Crystal & Symmetry & Case & Theory & Result & measured \\
\hline
tetragonal H$_4$NI & - & substitutional Te on the I site ($\mathrm{Te_{I}}$), substitution level 1/8 & LDA & calculated width of the largest electronic gap close to E$_F$ 2.814 eV; calculated energy gap between occupied and unoccupied states 0.000 eV & - \\
Pb$_4$S$_3$Se & R-3m, #166 & - & r2SCAN & calculated width of the largest electronic gap close to E$_F$ 0.679 eV; calculated energy gap between occupied and unoccupied states 0.679 eV & - \\
Zn$_3$Mo$_2$O$_9$ & P2$_1$/m, #11 & substitutional Sc on the Mo site ($\mathrm{Sc_{Mo}}$) (site 2 of 2), substitution level 1/4 & HSE06 & calculated width of the largest electronic gap close to E$_F$ 1.872 eV; calculated energy gap between occupied and unoccupied states 0.348 eV; total spin moment m$_s$ of the cell 3 μ_B; max. atomic spin moment m$_s$ 0.512 μ_B & - \\
CdGa$_5$Al$_5$O$_{16}$ & Cm, #8 & neutral O vacancy ($\mathrm{V_{O}}$) (site 4 of 12), supercell size: 27 atoms & HSE06 & calculated width of the largest electronic gap close to E$_F$ 2.448 eV; calculated energy gap between occupied and unoccupied states 2.448 eV & - \\
Pb4SeTe3 & Pm & Sb substituting for Pb (site 3 of 4), 1 in 16 & r2SCAN & calculated width of the largest electronic gap close to E$_F$ 0.411 eV; calculated energy gap between occupied and unoccupied states 0.000 eV & - \\
RbLiBr$_2$ & P4/nmm, #129 & - & HSE06 & calculated width of the largest electronic gap close to E$_F$ 4.976 eV; calculated energy gap between occupied and unoccupied states 4.976 eV & - \\
BaMg2As2O8 & R-3 & W substituting for As, 1 in 8 & AM05 & calculated width of the largest electronic gap close to E$_F$ 3.952 eV; calculated energy gap between occupied and unoccupied states 0.000 eV & - \\
Ga$_4$P$_3$As & Pm, #6 & - & DD-r²SCANH & calculated width of the largest electronic gap close to E$_F$ 2.237 eV; calculated energy gap between occupied and unoccupied states 2.237 eV & GaP0.75As0.25 (alloy, F-43m): band gap = 2.12 eV (300 K, indirect, single-crystal epitaxial film, optical measurement) \\
Zn$_2$SiF$_8$ & C2/m, #12 & substitutional Cl on the F site ($\mathrm{Cl_{F}}$) (2-fold site), substitution level 1/24 & LDA & calculated width of the largest electronic gap close to E$_F$ 3.993 eV; calculated energy gap between occupied and unoccupied states 3.993 eV & - \\
CdSnPAs & I212121 & Si substituting for As, 1 in 10 & HSE06 & calculated width of the largest electronic gap close to E$_F$ 0.666 eV; calculated energy gap between occupied and unoccupied states 0.000 eV & - \\
B$_4$P$_3$As & P3m1, #156 & - & mBEEF & calculated width of the largest electronic gap close to E$_F$ 1.342 eV; calculated energy gap between occupied and unoccupied states 1.342 eV & - \\
CaH$_2$ZnSiO$_5$ & Cc, #9 & - & rev-vdW-DF2 & calculated width of the largest electronic gap close to E$_F$ 3.754 eV; calculated energy gap between occupied and unoccupied states 3.754 eV & - \\
open-framework Si (Si24) & Cmcm, #63 & Bi substitutional ($\mathrm{Bi_{Si}}$) (site 1 of 3), substitution level 1/60 & r²SCAN+rVV10 & calculated width of the largest electronic gap close to E$_F$ 0.414 eV; calculated energy gap between occupied and unoccupied states 0.000 eV & undoped Si (Si24, orthorhombic, Cmcm): band gap = 1.3 eV (direct, approximate value) \\
YSc$_7$N$_8$ & P4/mmm, #123 & - & PBE0 & calculated width of the largest electronic gap close to E$_F$ 1.554 eV; calculated energy gap between occupied and unoccupied states 1.554 eV & - \\
InGa$_3$TeS$_3$ & P3m1, #156 & - & HSE06+D3(BJ) & calculated width of the largest electronic gap close to E$_F$ 1.154 eV; calculated energy gap between occupied and unoccupied states 1.154 eV & - \\
HgZn$_5$Se$_6$ & R3, #146 & neutral Zn self-interstitial ($\mathrm{Zn_{i}}$), supercell size: 24 atoms & GW (G₀W₀@PBEsol) & calculated width of the largest electronic gap close to E$_F$ 1.095 eV; calculated energy gap between occupied and unoccupied states 1.095 eV & - \\